First-principles data

| crystal | case | functional | remark | height of the middle anion above the metals' mean at s = 2.99 Å [Å] | height of the middle anion above the metals' mean at s = 3.5 Å [Å] | height of the middle anion above the metals' mean at s = 3.89 Å [Å] | height of the middle anion above the metals' mean at s = 4.42 Å [Å] | height of the middle anion above the metals' mean at s = 4.65 Å [Å] | height of the middle anion above the metals' mean at s = 4.9 Å [Å] |
|---|---|---|---|---|---|---|---|---|---|
| α-In₂Se₃-type monolayer of AlInTe₃ (Te-Al-Te-In-Te from the bottom) | uniform polarization switching at frozen lattice from the bottom-fourfold, top-sixfold state, s is the path length over every atom, polar form with fourfold metal below | r2SCAN+rVV10 | not checked against measurements | -0.23 | -0.33 | -0.39 | -0.45 | -0.49 | -0.53 |